{"compound": "a single Hf adatom on Ag(100)", "method": "r2SCAN+rVV10", "minimum adatom–Ag distance at the TS of the lowest-barrier hop [Å]": 2.58, "adatom height at the transition state of the easiest hop, relative to the clean surface's outermost atom [Å]": 1.78, "Bader charge at the transition state of the lowest-barrier hop [e]": 0.96, "adatom spin moment magnitude (Hirshfeld) at the lowest-barrier hopping saddle point [μ_B]": 1.07}